Calculated properties

At the DFT-PBEsol level, a neutral vacancy on the Cr sublattice (14-fold site) in orthorhombic Ta13Cr3 in Amm2 (32-atom cell, Ta-rich) shows an E_f of 3.08 eV.
According to vdW-DF2, a neutral native Li interstitial in trigonal Li2BaMnV2O8 in P-3 (42-atom cell, from the pure elements) (remark: doubtful: it includes the strain energy of another functional's geometry) has an E_f of 0.07 eV.
At the PET-OMat-S (machine-learned potential) level, a neutral vacancy on the Ru sublattice in tetragonal LaFeRuGe2 in I-4m2 (25-atom cell, from the pure elements) shows an E_f of 0.73 eV.
At the GAM level, a neutral vacancy on the B sublattice in tetragonal Ti2Ir6B in P4/mmm (36-atom cell, from the pure elements) (remark: doubtful: it includes the strain energy of another functional's geometry) shows an E_f of -0.63 eV.
According to MS-PBEl, a neutral N interstitial in Mg2AuAg in P4/mmm (32-atom cell, from the pure elements) (remark: doubtful: it includes the strain energy of another functional's geometry) has an E_f of 1.25 eV.
According to DFT-HSE06, a neutral vacancy on the Fe sublattice in tetragonal FeCo3 in I4/mmm (32-atom cell, Co-rich) (remark: doubtful: it includes the strain energy of another functional's geometry) has an E_f of 0.11 eV.
According to DFT-PBEsol, a neutral Pt vacancy in Pt2Pd5 in C2/m (28-atom cell, Pd-rich) has an E_f of 1.39 eV.
At the DFT-HSE06 level, a neutral Si-on-Ge antisite (site 1 of 3) in orthorhombic Ge3Si6C in Imm2 (50-atom cell, from the pure elements) (remark: doubtful: it includes the strain energy of another functional's geometry) shows an E_f of -0.12 eV.
At the DFT-PBEsol level, a neutral native Sc interstitial in rhombohedral Sc3Ag3InSe8 in R-3m (30-atom cell, from the pure elements) shows an E_f of -4.02 eV.
According to DFT-r2SCAN, a neutral vacancy on the In sublattice (site 3 of 4) in triclinic In4Ga2As3Sb3 in P1 (36-atom cell, from the pure elements) (remark: doubtful) has an E_f of 3.24 eV.
At the r²SCAN+rVV10 level, a neutral B interstitial in trigonal Sb2Se in P-3m1 (36-atom cell, Sb-rich) (remark: doubtful: it includes the strain energy of another functional's geometry) shows an E_f of 2.30 eV.
At the DFT-r2SCAN level, a neutral vacancy on the Pt sublattice in tetragonal YPt2Cu2 in I4/mmm (25-atom cell, from the pure elements) shows an E_f of 1.76 eV.
At the BEEF-vdW level, a neutral vacancy on the O sublattice (site 1 of 2) in cubic SiO2 in Im-3m (24-atom cell, Si-rich) shows an E_f of 1.69 eV.
According to DFT-r2SCAN, a neutral vacancy on the Zn sublattice (site 1 of 3) in tetragonal CaZn11 in I4_1/amd (24-atom cell, Ca-rich) has an E_f of 0.49 eV.
According to DFT-PBEsol, a neutral Ar interstitial in SrCa8Sb6 in R-3 (30-atom cell, from the pure elements) (remark: doubtful: it relaxed to a cell whose proportions differ from the given one's by over 8%) has an E_f of 1.12 eV.
At the r²SCAN+rVV10 level, a neutral vacancy on the Ca sublattice in tetragonal CaY2Pd in P4/mmm (32-atom cell, from the pure elements) shows an E_f of 1.20 eV.
According to DFT-r2SCAN, a neutral H vacancy in FrAsH in C2/m (36-atom cell, from the pure elements) has an E_f of 0.48 eV.
According to r²SCAN+SOC, a neutral vacancy on the vanadium sublattice (next to 6 Mo, 4 Nb and 4 V) in monoclinic Nb2V5Mo5 in C2/m (36-atom cell, from the pure elements) (remark: doubtful: it includes the strain energy of another functional's geometry) has an E_f of 4.04 eV.
At the DFT-PBEsol level, a neutral P-on-Ga antisite (site 1 of 6) in monoclinic Ga6P4AsSb in Pm (24-atom cell, from the pure elements) (remark: doubtful) shows an E_f of 2.25 eV.
According to DFT (LDA), a neutral vacancy on the Cu sublattice in orthorhombic Ba2CuGeSi2 in Fmmm (24-atom cell, from the pure elements) (remark: doubtful: it includes the strain energy of another functional's geometry) has an E_f of 1.09 eV.
At the PET-OMat-S (machine-learned potential) level, a neutral Al-on-Pd antisite in Ca2Pt3PdAl4 in P-4m2 (40-atom cell, from the pure elements) shows an E_f of 1.40 eV.
According to DFT-HSE06, a neutral vacancy on the Pb sublattice (site 3 of 3) in monoclinic Pb3Zn2S5 in Cm (30-atom cell, from the pure elements) (remark: doubtful: it includes the strain energy of another functional's geometry) has an E_f of 2.75 eV.
At the r²SCAN+rVV10 level, a neutral vacancy on the Co sublattice in cubic LiZrCoGe in F-43m (32-atom cell, from the pure elements) shows an E_f of 2.10 eV.
At the DFT-PBEsol level, a neutral vacancy on the Sc sublattice (4-fold site) in rhombohedral MgYSc4Se8 in R3m (28-atom cell, from the pure elements) shows an E_f of 2.77 eV.